Simulation summary

At the Tersoff (force field) level, orthorhombic ordered Si0.5Ge0.5 (space group Pmma) (under 6 GPa pressure) shows an atomic volume of 20 Å³ per atom. At the GGA-PBE level, orthorhombic titanium platinum palladium silicide Ti2PtPdSi2 (space group Pmn2_1) (uniaxially strained by -1.2% along [001]) shows an atomic volume of 15 Å³ per atom. At the GGA-PBE level, orthorhombic cobalt germanide CoGe2 (space group Cmce) shows an atomic volume of 15 Å³ per atom. At the MACE-MPA-0 (machine-learned potential) level, trigonal ordered Hf0.5Zr1.5VN3 (space group P-3m1) shows an atomic volume of 11 Å³ per atom.